Simulation summary

With r2SCAN, we obtain for the vacancy-nitrogen pair (V_Al–N_O) in rhombohedral perovskite lanthanum aluminium oxide (defect charge of +2) (remark: such values missed their lab check, which had only other elements) an initial-state ΔBE(Al 2p) vs. defect-free crystal (single atom at r = 2.6 Å from defect center) of 0.36 eV, an initial-state La 3d core-level binding energy shift relative to the defect-free crystal for an atom 2.9 Å from the defect center (4th highest value among 4 inequivalent site types at that distance) of 0.04 eV, an initial-state La 3d core-level binding energy shift relative to pristine bulk for an atom 2.9 Å from the defect center (3rd highest value among 4 inequivalent site types at that distance) of 0.16 eV, an initial-state La 3d core-level binding energy shift relative to the pristine crystal for an atom 2.9 Å from the defect center (2nd highest value among 4 inequivalent site types at that distance) of 0.23 eV, a La 3d binding energy shift from the defect-free crystal in the initial-state approximation, for one atom 2.9 Å from the defect centre (highest value of 4 site types at this distance) of 0.40 eV and an initial-state ΔBE(Al 2p) vs. defect-free crystal (single atom at r = 4.0 Å from defect center) of 0.43 eV. With r2SCAN, we obtain for a substitutional rhenium impurity at the aluminum site (Re_Al) in sapphire (aluminum(III) oxide) (defect charge of +4) (remark: such values missed their lab check, which had only other elements) an initial-state ΔBE(Al 2p) vs. defect-free crystal (single atom at r = 2.9 Å from defect center) of 2.09 eV, an Al 2p binding-energy shift from the defect-free crystal in the initial-state approximation (average of 3 atoms 3.0 Å from the defect center) of 1.78 eV and an Al 2p binding-energy shift from the defect-free crystal in the initial-state approximation (average of 2 atoms 3.4 Å from the defect center) of 1.52 eV.